Calculated properties

1. GaAl5As2P4 (Pm): PBE volume 21.7 Å³/atom
2. Zr6CN5 (C2/m): PET-MAD-S 1.6 (machine-learned potential) energy of formation -1.86 eV/atom